formula  symmetry  case  functional  remark  result
GeSb  Fm-3m  -  r2SCAN  doubtful  mean Fermi velocity ⟨vF⟩ 14.92 10⁵ m/s
CaY2Ru  P4/mmm  -  LAK  doubtful  mean Fermi velocity ⟨vF⟩ 3.187 10⁵ m/s
Ag3Cu  Pm-3m  -  vdW-DF3-opt1  doubtful  mean Fermi velocity ⟨vF⟩ 9.868 10⁵ m/s
CaZrIr2  P4/mmm  -4.5% biaxial strain in the (001) plane, other dimensions held  r2SCAN+SOC  doubtful  mean Fermi velocity ⟨vF⟩ 7.371 10⁵ m/s
IrCuAl2  P-6m2  on the lattice of NiCuAl2  HSE06  doubtful  mean Fermi velocity ⟨vF⟩ 6.878 10⁵ m/s
Pd2AgSn  P4/mmm  on the lattice of Au2AgSn  vdW-DF3-opt2  doubtful  mean Fermi velocity ⟨vF⟩ 6.878 10⁵ m/s
L12 Pt3Ag  -  -1.6% uniaxial strain along [001]  PBEsol  -  mean Fermi velocity ⟨vF⟩ 4.311 10⁵ m/s; elastic strain energy 1.438 meV/atom; uniaxial stress (tension positive) -1.878 GPa
Pd2InAl  P4/mmm  -  TPSS  doubtful  mean Fermi velocity ⟨vF⟩ 8.740 10⁵ m/s
ZrCdGa2  P4/mmm  -  PBEsol+SOC  doubtful  mean Fermi velocity ⟨vF⟩ 7.424 10⁵ m/s
MgScPtRh  F-43m  -  LDA  -  mean Fermi velocity ⟨vF⟩ 4.139 10⁵ m/s
Tl2Se  P-3m1  on the lattice of In2Se  LDA  doubtful  mean Fermi velocity ⟨vF⟩ 8.167 10⁵ m/s
CoW  Pm-3m  -  LDA  not the ground state; doubtful  mean Fermi velocity ⟨vF⟩ 3.641 10⁵ m/s